| crystal | space group | method | remark | net magnetization [Bohr magnetons per atom] | measured |
|---|---|---|---|---|---|
| Co2CrBr6 | Pnnm | PBE+U | - | 0.00 | - |
| pseudobrookite-type Sc2TiO5 | - | DFT-r2SCAN | - | 0.00 | - |
| Ca2Ag(PO4)2 | P-1 | DFT-r2SCAN | - | 0.00 | - |
| AgCu(SeO3)2 | P2_1/c | DFT-r2SCAN | - | 0.20 | - |
| Ca3CdO4 | Cmmm | DFT-r2SCAN | - | 0.00 | - |
| CoWO2F4 | C2 | DFT-PBE | - | 0.38 | - |
| La2MgSi2 | P4/mbm | DFT-PBE | - | 0.00 | - |
| Eu4H3Cl5 | P-42m | DFT-r2SCAN | - | 2.33 | - |
| TmPd6Cu | Fm-3m | DFT-r2SCAN | 4f moments left out | 0.00 | - |
| NiCr2O4 | P2/m | r2SCAN+U | - | 0.29 | NiCr2O4 (spinel): saturation moment per atom = 0.0471 μB (4.2 K, at 10 kOe) |
| KNiAuF6 | I-4m2 | DFT-HSE06 | - | 0.00 | - |
| Rb3(OH)3·2H2O | Imm2 | r2SCAN+rVV10 | - | 0.00 | - |
| U4PdGa12 | Im-3m | DFT-r2SCAN | - | 0.00 | - |
| defect chalcopyrite CdGa2Se4 | - | r2SCANh | - | 0.00 | - |
| CrO | P2/c | r2SCAN+U | - | 0.00 | - |
| CeMn2Ni3 | Cmmm | DFT-r2SCAN | - | 1.21 | - |